Crystal; Space group; Case; Method; Remark; Result; experiment
GeSb₂SeTe₃; -; sheet, +2% uniaxial strain along a shortest lattice vector; r²SCAN+rVV10; doubtful; electron affinity 5.36 eV; -
Li₂TaNbS₆; R3; -; PBE; -; calculated smallest direct gap 0.966 eV; -
Ni3Zn3Sn2; Pmm2; -; MACE-MPA-0 (machine-learned potential); -; "shear modulus (Hill average) 24.41 GPa; Young's modulus (Hill average) 67.44 GPa"; -
Th₂N₂S; I4/mmm; -; HSE03; -; calculated smallest direct gap 2.619 eV; -
PbAl; R3̄m; -; EAM (force field); -; volume 24.8 Å³/atom; -
GaSe; -; sheet; PBEsol; -; energy of formation -0.54 eV/atom; -
wurtzite InP; P6₃mc; -; PBEsol; -; elastic Debye temperature 293.7 K; InP (F-43m): Debye temperature 321 K
Si₃GeSn₂; Imm2; -; r²SCAN; -; volume 25.1 Å³/atom; -
Ta₅W₃; Im3̄m; -; EAM (force field); -; volume 17.0 Å³/atom; -
monoclinic ZrO₂; -; -; PBEsol; doubtful: it includes the strain energy of another functional's geometry; energy of formation -3.62 eV/atom; formation enthalpy -258.1 kcal/mol (monoclinic)
GaB₃Sb₄; Amm2; -; PET-OMat-S (machine-learned potential); -; volume 21.1 Å³/atom; -
Cu4OS; P-43m; -2% uniaxial strain along [111]; PBEsol; without LO-TO splitting; top optical phonon 607 cm-1; -
LaYO₃; P3m1; at 2.5 GPa; PBE0@PBE; -; calculated smallest direct gap 6.975 eV; -
MgCdZnO₃; P3m1; +1.5% uniaxial strain along [0001]; GW (G0W0@PBE); -; calculated smallest direct gap 1.128 eV; -
AuCuBr2; P-4m2; on the lattice of AgCuBr2; RPBE+D3; -; calculated band gap 0.24 eV; -
2H-SnS2; P-3m1; +1% biaxial strain in the (0001) plane; PBE+D3(BJ); -; "energy relative to the unstrained cell 1.868 meV/atom; mean in-plane stress, positive in tension 1.398 GPa"; -